Simulation summary

Calculations on Pb4Cd2Se3Te3 (Cm) with DFT-r2SCAN yield a formation enthalpy of -0.5 eV/atom.
Calculations on CS14 (R-3m) with rVV10 yield a calculated energy band gap of 2.0 eV.
With GFN1-xTB (tight binding), we obtain for Ti6C3N2 (C2/m) (biaxially strained by -3% in the (010) plane) a strain energy of 22.24 meV/atom and a mean in-plane normal stress in the tension-positive convention of -12.24 GPa.
With DFT-HSE06, we obtain for CrPt12Zn3 (P4/mmm) a V/N of 15 Å³ per atom.
Calculations on Ti5TaSb2 (P-4m2) (+2% uniaxial strain along [001]) with DFT-HSE06 (remark: doubtful: the average over energy may be far from the value at the Fermi level itself, and can even change the other way) yield a D(E) averaged from about 0.2 eV below to about 0.2 eV above EF of 0.994 states/eV per atom.
With r2SCAN+D4, we obtain for Al7PAs2Sb4 (R3m) a calculated energy band gap of 0.8 eV.
Calculations on C10H9NO2 (P21) (under 1 GPa) with rVV10 yield a lowest zone-centre optic mode frequency (negative when imaginary) of 47.12 cm⁻¹.
Calculations on RuPdGe2Si2 (R-3m) with DFT-HSE06 yield a calculated energy band gap of 0.0 eV.